| compound | symmetry | case | functional | mean in-plane tensile surface stress [N/m] |
|---|---|---|---|---|
| ZrFeP | Pnma | (101) surface, ending in ZrP over Zr | DFT (r2SCAN) | 1.4 |